## ScIn$_{3}$S$_{6}$ (space group R3, rhombohedral)
HSE06, with r2SCAN's spin-orbit correction results
calculated absorber band gap in the cell: 2.30 eV

## half-Heusler TiPtGe (space group F-43m)
HSE06, with r2SCAN's spin-orbit correction results
calculated absorber band gap in the cell: 1.51 eV

## Sc2Se2S (space group C2/m)
HSE06, with r2SCAN's spin-orbit correction results
calculated absorber band gap in the cell: 1.35 eV

## 2H-MoS2 (space group P63/mmc)
HSE06, with r2SCAN's spin-orbit correction results
calculated absorber band gap in the cell: 1.43 eV

## Ba$_{3}$InAs$_{3}$ (space group Pnma, orthorhombic)
HSE06, with r2SCAN's spin-orbit correction results
calculated absorber band gap in the cell: 0.98 eV

## LaSiTe$_{3}$ (space group P2$_{1}$/c, monoclinic), light: 520, lifetime: 1, gap: G0W0, bands: semilocal
G₀W₀@r2SCAN, with r2SCAN's spin-orbit correction results
calculated absorber band gap in the cell: 2.31 eV

## Er$_{2}$S$_{3}$ (space group Pnma, orthorhombic)
HSE06, without spin-orbit coupling results
remark: 4f levels left out
calculated absorber band gap in the cell: 1.38 eV
measured: Er2S3 (monoclinic, P21/m): band gap 2.58 eV (single crystal)

## AlSb (space group F-43m, cubic)
HSE06, with r2SCAN's spin-orbit correction results
calculated absorber band gap in the cell: 1.56 eV
measured: band gap 1.6 eV (zincblende, 0 K)